3C-SiC, chromium at the silicon position, 3C polytype, q = +1, S = 1/2, ≈D$_{2d}$ | HSE06 | total spin population on the C atoms -0.32 electrons | total spin population on the Cr atoms 1.26 electrons | total spin population on the Si atoms 0.05 electrons
HfZrO$_4$ (space group Pc, monoclinic), carbon at the oxygen position next to tungsten at the hafnium position, polar orthorhombic phase, alternating Hf/Zr (001) layers, charge state +1, S = 1/2, O site coordinated by 2 Hf and 1 Zr (average distance 2.11 Å), approximately C1 symmetry | PBEsol on HSE06 geometries (remark: this charge is never the stable one) | total spin population on the C atoms 0.48 electrons | total spin population on the Hf atoms 0.01 electrons | total spin population on the O atoms 0.34 electrons | total spin population on the W atoms 0.17 electrons | total spin population on the Zr atoms 0.01 electrons
β-Si3N4 (space group P63/m), C on Si's site next to Ti on Si's site, charge +1, spin 1/2, about C1 symmetry | PBEsol on HSE06 geometries | total spin population on the C atoms 0.00 electrons | total spin population on the N atoms 0.97 electrons | total spin population on the Si atoms 0.03 electrons | total spin population on the Ti atoms 0.00 electrons